According to the Boltzmann equation for a metal (r2SCAN, scaled by Ziman's formula, with PBEsol's spin-orbit correction), Ti2TlC (P63/mmc) has a phonon-limited resistivity at 77 K by Ziman's formula in r2SCAN, with any correction for spin-orbit coupling of 1.35 μΩ cm.